First-principles data

Within DFT-r2SCAN, a neutral Sn vacancy in SnGe7 (P-43m) (32-atom cell) is found to have a near-Fermi-level density of states (DOS, window half-width ≈ 0.4 eV) of 0.241 states/eV per atom.

A (010) slab of orthorhombic Mg₅ZnO₆ (No. 65) (19.0 Å film) was studied in PBEsol+D3(BJ), where its electron affinity χ equals 1.86 eV.

A 2D sheet of orthorhombic boron nitride (BN) (No. 42) (1 layer) was studied in r2SCAN+rVV10, where its electron affinity χ equals 0.87 eV. As measured, BN (cubic, F-43m) has an electron affinity of -0.3 eV.

Within DFT-PBEsol, a neutral Liᵢ center in tetragonal Pb₂SnTiO₆ (No. 99) (30-atom cell, from the pure elements) is found to have a defect formation enthalpy ΔHf of 0.02 eV.